- Y2Rh3Si (R-3m, no. 166), neutral rhodium on the silicon site (Rh_{Si}), supercell of 24 atoms: r²SCAN density of states within about 0.4 eV of the Fermi energy 0.536 states/eV per atom
- MnRu2As (P4/mmm): r²SCAN+rVV10 density of states within about 0.4 eV of the Fermi energy 0.517 states/eV per atom, DOS spin polarization near EF 65.99 %, maximum local spin moment 3.627 Bohr magnetons